DFT results

rigid-ion Morse (force field) predicts that BaSr2Ti3O9 [#123] has a cell volume per atom of 12 Å³/atom.
MACE-MPA-0 (machine-learned potential) predicts that Pb3BeSSe3 [Cm] has a ΔHf of -0.5 eV per atom.